Calculated properties

amorphous SiO<sub>2</sub> bearing 2.1 trimethylsiloxy (OSiMe3) groups and 2.1 OH per nm², Hf atom (bonded to 4 Cl, and to 2 O of the surface) of intact adsorbed HfCl4, areal coverage of 0.69 per square nanometer / PBEsol ΔSCF on r2SCAN+rVV10 geometries (remark: its lab check passed, but had no case like this; one small patch, and a learned potential made the glass; the surface is metastable, as it has a lower form; its calibration, in a metal, may not carry over; less sure for a transition metal in a compound) / BE(Hf 4f7/2) relative to E<sub>vac</sub> of the surface prior to adsorption (single-line experimental calibration) 21.70 eV
indium gallium zinc oxide (InGaZnO<sub>4</sub>) (P2/m, monoclinic), Al–vacancy complex (AlGa–VZn), cation-ordered structure, total magnetic moment 1 μB for q = +1 and 0 μB for q = 0 / r²SCAN (remark: one charge is never the lowest (negative U); the spin is unsure; this method missed its lab check) / (+/0) CTL above the VBM 0.33 eV / (+/0) CTL below the CBM 1.47 eV